Simulation summary

Compound & Symmetry & Case & Functional & Remark & Result \\
\hline
Co2PtNiAl2 & P4mm & - & r2SCAN+SOC & - & density of states within about 0.2 eV of the Fermi energy 0.549 states/eV per atom; maximum local spin moment 1.647 Bohr magnetons; magnitude of the largest atomic orbital magnetic moment 0.037 Bohr magnetons \\
cubic Sr$_{4}$Ag & No. 221 & - & PBEsol & doubtful & density of states within about 0.2 eV of the Fermi energy 0.978 states/eV per atom \\
rhombohedral TaS$_{2}$ & No. 166 & -1.6% axial strain in the [1$\bar{1}$00] direction & r2SCAN+D3(BJ) & - & density of states within about 0.2 eV of the Fermi energy 0.484 states/eV per atom; mean carrier speed at the Fermi energy 5.470 10⁵ m/s; E$_{strain}$ 2.576 meV/atom; uniaxial stress (tension positive) -2.701 GPa \\
trigonal ZrSiCSn & No. 156 & - & optB88-vdW & - & density of states within about 0.2 eV of the Fermi energy 0.535 states/eV per atom; mean carrier speed at the Fermi energy 2.752 10⁵ m/s \\
hexagonal Hf$_{3}$CN$_{2}$ & No. 189 & at the lattice parameters of Nb$_{3}$CN$_{2}$ & PBEsol & - & density of states within about 0.2 eV of the Fermi energy 0.609 states/eV per atom; orientationally averaged unscreened plasma frequency 5.020 eV; bare in-plane plasma frequency ω$_{p}$,ab 4.606 eV; ω$_{p}$ ∥ c 5.759 eV; ⟨ρλ⟩ (orientational average) 8.654 10⁻¹⁶ Ω m²; ρ$_{0λ}$ within the basal plane 11.12 10⁻¹⁶ Ω m² \\
tetragonal Co$_{2}$RuSi$_{2}$ & No. 139 & +2% (001) biaxial strain & r2SCAN & - & density of states within about 0.2 eV of the Fermi energy 0.514 states/eV per atom; spin polarisation near the Fermi level -64.85 %; maximum local spin moment 1.364 Bohr magnetons; E$_{strain}$ -26.06 meV/atom; mean in-plane stress σ$_{∥}$ (positive = tensile) 1.226 GPa \\
trigonal Al$_{3}$BP$_{3}$Sb & No. 156 & - & LDA & - & density of states within about 0.2 eV of the Fermi energy 0.148 states/eV per atom \\
W2Mo & Fmmm & - & HSE06 & - & density of states within about 0.2 eV of the Fermi energy 0.334 states/eV per atom; mean carrier speed at the Fermi energy 9.418 10⁵ m/s \\